| Formula | Symmetry | System | Functional | Surface energy σ [J m⁻²] |
|---|---|---|---|---|
| CuSi<sub>2</sub>Y | C2/m | (311) face | r²SCAN | 1.00 |
| Ag<sub>2</sub>CdGeSe<sub>2</sub>Te<sub>2</sub> | C2 | (201) face | r²SCAN | 0.32 |
| Dy<sub>2</sub>PbTe<sub>4</sub> | P2/m | (111) face | r²SCAN | 0.30 |
| Bi<sub>2</sub>MgPb<sub>2</sub> | Cmc2<sub>1</sub> | (001) face | r²SCAN+rVV10 | 0.44 |
| As<sub>3</sub>Ba<sub>2</sub>Cd<sub>2</sub> | C2/m | (111) face | r²SCAN+rVV10 | 0.65 |
| gallium metaphosphate (GaP<sub>3</sub>O<sub>9</sub>) | Cc | (10-1) face | r²SCAN | 0.96 |
| CrNbO<sub>6</sub>Sr<sub>2</sub> | P6<sub>3</sub>/mmc | (10-10) face | r²SCAN+U | 1.59 |
| BBaKO<sub>3</sub> | C2/m | (001) face | r²SCAN | 0.49 |
| CdN<sub>2</sub>Ti<sub>3</sub> | P6<sub>3</sub>/mmc | (10-10) face | r²SCAN | 1.75 |
| MoRe<sub>5</sub>Ti<sub>4</sub> | P4/mmm | (101) face | r²SCAN | 3.33 |
| zirconium nickel stannide half-Heusler | - | (210) face, spin polarization neglected | r²SCAN+rVV10 | 2.36 |
| As<sub>2</sub>CrMn | Pmn2<sub>1</sub> | (101) face | r²SCAN | 0.99 |
| CaCu<sub>3</sub>Ga<sub>2</sub> | P6/mmm | (10-10) face | r²SCAN | 1.15 |
| HfNb2C2 | Immm | (103) surface | r²SCAN | 2.19 |
| HoMgSn | I4/mmm | (001) surface | r²SCAN | 0.84 |
| Ga4P3N | Amm2 | (124) surface | r²SCAN+rVV10 | 0.87 |
| LaGeS3 | P21/c | (001) surface | r²SCAN | 0.51 |
| B<sub>2</sub>CaO<sub>6</sub>Ti | R-3 | (2-1-16) face | r²SCAN | 0.92 |
| monoclinic UFeGe | P21/m | (11-2) surface | r²SCAN | 1.32 |
| Cu<sub>2</sub>GeS<sub>3</sub>TeZn | P1 | (010) face | r²SCAN | 0.42 |
| In<sub>5</sub>Pd<sub>2</sub>Sc<sub>4</sub> | Pbam | (010) face | r²SCAN | 1.08 |
| Sc<sub>5</sub>Si<sub>3</sub> | P6<sub>3</sub>/mcm | (0001) face | r²SCAN | 1.43 |
| AlIr<sub>4</sub>Sc<sub>3</sub> | Pmmm | (010) face | r²SCAN | 2.15 |
| CdMgSSe | P3m1 | (10-10) face | r²SCAN+rVV10 | 0.54 |